DFT results

crystal & symmetry & theory & shear modulus [GPa] & Young's modulus [GPa] \\
\hline
orthorhombic TaTe$_3$ & Cmcm & r2SCAN+D4 & 25 & 62 \\
tetragonal Ru$_3$Si & P4/mmm & DFT (r2SCAN) & 184 & 459 \\
tetragonal Hf$_4$N$_5$Zr & I4/m & DFT (r2SCAN) & 162 & 407 \\
monoclinic BiInSn$_4$ & C2/m & r2SCAN+rVV10 & 8 & 22 \\